Computed values

Compound; Symmetry; Theory; Remark; Energy of mixing ΔE_mix (reference states: Ba₂Au₅As₃ and Ba₂Au₅Sb₃, both in space group P-4m2) [meV per atom]
Ba₂Au₅SbAs₂; P-4m2, #115; PET-OMat-S (machine-learned potential); doubtful: the cell and its end members may not have kept one structure; 13.54
Ba₂Au₅Sb₂As; P-4m2, #115; PET-OMat-S (machine-learned potential); doubtful: the cell and its end members may not have kept one structure; -33.15